ordered W₀.₅Mo₀.₅O₃, freestanding sheet, -1.6% in-plane biaxial strain | DFT (PBEsol) | mean in-plane stress, positive in tension: -4.941 N/m